{"compound": "CdCrO3", "space_group": "Pnma, no. 62", "method": "PBE+U", "largest local spin magnetic moment μ_spin [μB]": 2.120}
{"compound": "CaCo3Sn4O12", "space_group": "Im-3", "method": "PBE+U", "largest local spin magnetic moment μ_spin [μB]": 2.690}
{"compound": "NiCrO4", "space_group": "Cmcm, no. 63", "method": "r2SCAN", "largest local spin magnetic moment μ_spin [μB]": 1.556}
{"compound": "Cu8CrO6", "space_group": "P63cm, no. 185", "method": "PBE+U", "largest local spin magnetic moment μ_spin [μB]": 3.430}
{"compound": "H2NiSO5", "space_group": "C2/c, no. 15", "system": "+2% uniaxial strain along [001]", "method": "HSE06", "largest local spin magnetic moment μ_spin [μB]": 1.773}
{"compound": "NaMgNiF6", "space_group": "P-31c, no. 163", "method": "PBE+U", "largest local spin magnetic moment μ_spin [μB]": 2.330}
{"compound": "Cd3MnAs2I2", "space_group": "P3m1, no. 156", "system": "+2% uniaxial strain along [1-100]", "method": "HSE06", "largest local spin magnetic moment μ_spin [μB]": 4.459}
{"compound": "FeTaO4", "space_group": "I41md, no. 109", "method": "PBE+U", "largest local spin magnetic moment μ_spin [μB]": 4.300, "lab value": "FeTaO4 (P42/mnm): ordered moment 2.96 μB (for Fe, 77 K)"}